| formula | case | method | remark | result |
|---|---|---|---|---|
| acetone adsorbed on bare CoSi2(111), ending in a Si-Co-Si trilayer | adsorbed as the whole molecule, 0.91 per square nanometre | rev-vdW-DF2 | a bond of the surface opens | shortest bond from adsorbate O to surface Si 1.69 Å |
| OSiO* on Ni/Si-terminated NiSi(111) | - | rev-vdW-DF2 | - | shortest bond from adsorbate O to surface Si 1.67 Å; shortest bond from adsorbate Si to surface Si 2.53 Å; O-Si bond length within the adsorbate 1.70 Å |
| iPrOH adsorbed on dried amorphous SiO2, with strained, exposed Si and 1.4 free OH per nm² | adsorbed as the whole molecule, 0.69 per square nanometre | r2SCAN+rVV10 | one small patch, and a learned potential made the glass; the surface is metastable, as it has a lower form; at best metastable, as a reacted form is lower in r2SCAN+rVV10 | shortest bond from adsorbate O to surface Si 1.82 Å; largest change in C-O bond length on adsorption 0.068 Å; largest change in C-H bond length on adsorption -0.013 Å; largest change in C-C bond length on adsorption -0.011 Å |